cubic LiTi3Pt2O (Fd-3m, #227) was studied in r²SCAN, where its ρ equals 9.96 g/cm^3, its E_coh per atom equals 5.62 eV atom⁻¹ and its DOS(EF) equals 0.80 per eV per atom.
Within r²SCAN, rhombohedral ScTa3O6 (R-3, #148) is found to have a ρ of 8.38 g/cm^3, a decomposition energy ΔEd (compound minus competing phases) of 69 meV/atom, an E_coh per atom of 7.36 eV atom⁻¹ and a DOS(EF) of 0.13 per eV per atom.
tetragonal Be10Si3O16 (P-4, #81) was studied in r²SCAN, where its ρ equals 3.08 g/cm^3, its decomposition energy ΔEd (compound minus competing phases) equals 96 meV/atom and its E_coh per atom equals 6.24 eV atom⁻¹.
Within r2SCAN+rVV10, monoclinic LaInBiAs (P2_1/m, #11) is found to have a ρ of 7.93 g/cm^3, a decomposition energy ΔEd (compound minus competing phases) of 114 meV/atom, an E_coh per atom of 3.94 eV atom⁻¹ and a DOS(EF) of 0.23 per eV per atom.
Measurements on SnP (Fm-3m) find a density of 5.86 g/cm³ (NaCl type, high-pressure phase quenched to ambient, powder X-ray diffraction). Within r²SCAN, rocksalt SnP is found to have a ρ of 5.80 g/cm^3, a decomposition energy ΔEd (compound minus competing phases) of 56 meV/atom and a DOS(EF) of 0.30 per eV per atom.
rhombohedral ThZr6Ni7In3PbBi3 (R3, #146) was studied in r²SCAN, where its ρ equals 9.23 g/cm^3, its decomposition energy ΔEd (compound minus competing phases) equals 26 meV/atom and its E_coh per atom equals 4.80 eV atom⁻¹.
In experiments on Mo2B (I4/mcm), the density is 9.3 g/cm³. Within r²SCAN, orthorhombic Mo2B (Fddd, #70) is found to have a ρ of 9.23 g/cm^3, a decomposition energy ΔEd (compound minus competing phases) of 31 meV/atom, an E_coh per atom of 6.12 eV atom⁻¹ and a DOS(EF) of 0.60 per eV per atom.
orthorhombic TiCu4Si (Cmcm, #63) was studied in r²SCAN, where its ρ equals 7.25 g/cm^3, its decomposition energy ΔEd (compound minus competing phases) equals 20 meV/atom, its E_coh per atom equals 4.42 eV atom⁻¹ and its DOS(EF) equals 0.37 per eV per atom.
Within r2SCAN+rVV10, rhombohedral Be2PH (R-3m, #166) is found to have a ρ of 1.73 g/cm^3, a decomposition energy ΔEd (compound minus competing phases) of 118 meV/atom and an E_coh per atom of 3.54 eV atom⁻¹.
When Bi2O3 (bismite, P21/c) is measured, the density is 9 g/cm³. When Bi2O3 (monoclinic, P21/c) is measured, the cohesive energy is 3.573 eV per atom (0 K). Within r2SCAN+rVV10, monoclinic Bi2O3 (C2/c, #15) is found to have a ρ of 8.97 g/cm^3, a decomposition energy ΔEd (compound minus competing phases) of 24 meV/atom and an E_coh per atom of 4.05 eV atom⁻¹.
orthorhombic Bi3FeO6 (Cmc2_1, #36) was studied in r2SCAN+U, where its ρ equals 8.38 g/cm^3 and its decomposition energy ΔEd (compound minus competing phases) equals 70 meV/atom.
When Li2BeSiO4 (Pc) is measured, the density is 2.688 g/cm³ (liberite). monoclinic Li2BeSiO4 (Pc, #7) was studied in r²SCAN, where its ρ equals 2.72 g/cm^3, its decomposition energy ΔEd (compound minus competing phases) equals -36 meV/atom and its E_coh per atom equals 5.70 eV atom⁻¹.
tetragonal YScH2O2 (P-4m2, #115) was studied in r²SCAN, where its ρ equals 4.23 g/cm^3, its decomposition energy ΔEd (compound minus competing phases) equals 52 meV/atom and its E_coh per atom equals 5.50 eV atom⁻¹.
tetragonal RbNaMgSb (P4/nmm, #129) was studied in r²SCAN, where its ρ equals 2.91 g/cm^3, its decomposition energy ΔEd (compound minus competing phases) equals 36 meV/atom, its E_coh per atom equals 2.04 eV atom⁻¹ and its DOS(EF) equals 0.13 per eV per atom.
rhombohedral Mg5Pd5Sb (R3m, #160) was studied in r2SCAN+rVV10, where its ρ equals 7.06 g/cm^3, its decomposition energy ΔEd (compound minus competing phases) equals 55 meV/atom, its E_coh per atom equals 3.73 eV atom⁻¹ and its DOS(EF) equals 0.30 per eV per atom.
Within r2SCAN+rVV10, tetragonal Sr4Sb2Te (I-42d, #122) is found to have a ρ of 4.87 g/cm^3 and an E_coh per atom of 3.78 eV atom⁻¹.
Within r²SCAN, Fe7TaO12 (Cc) is found to have a ρ of 6.10 g/cm^3, a decomposition energy ΔEd (compound minus competing phases) of 42 meV/atom and an E_coh per atom of 5.59 eV atom⁻¹.
orthorhombic NbIrGe (Pnma, #62) was studied in r2SCAN+rVV10, where its ρ equals 12.81 g/cm^3, its E_coh per atom equals 6.74 eV atom⁻¹ and its DOS(EF) equals 0.195 per eV per atom.
Within r2SCAN+rVV10, Ca2AsI (R-3m) is found to have a ρ of 3.85 g/cm^3, a decomposition energy ΔEd (compound minus competing phases) of -42 meV/atom and an E_coh per atom of 3.89 eV atom⁻¹.
tetragonal Sr9HO8 (I4/mmm, #139) was studied in r2SCAN+rVV10, where its ρ equals 4.97 g/cm^3, its decomposition energy ΔEd (compound minus competing phases) equals 70 meV/atom, its E_coh per atom equals 5.06 eV atom⁻¹ and its DOS(EF) equals 0.20 per eV per atom.
Within r²SCAN, tetragonal Ni3CuGe6 (I4/mmm, #139) is found to have a ρ of 7.64 g/cm^3, a decomposition energy ΔEd (compound minus competing phases) of 174 meV/atom, an E_coh per atom of 4.10 eV atom⁻¹ and a DOS(EF) of 0.32 per eV per atom.
Within r²SCAN, triclinic Fe2TaW3O12 (P-1, #2) is found to have a ρ of 8.11 g/cm^3, a decomposition energy ΔEd (compound minus competing phases) of 115 meV/atom, an E_coh per atom of 6.31 eV atom⁻¹ and a DOS(EF) of 0.35 per eV per atom.
tetragonal In4Sn2Bi (I4/mmm, #139) was studied in GGA-PBEsol, where its ρ equals 8.00 g/cm^3, its decomposition energy ΔEd (compound minus competing phases) equals 20 meV/atom and its DOS(EF) equals 0.47 per eV per atom.
Ti3Ni11H2 (Cmmm) was studied in r²SCAN, where its ρ equals 8.12 g/cm^3, its decomposition energy ΔEd (compound minus competing phases) equals 21 meV/atom, its E_coh per atom equals 4.70 eV atom⁻¹ and its DOS(EF) equals 0.25 per eV per atom.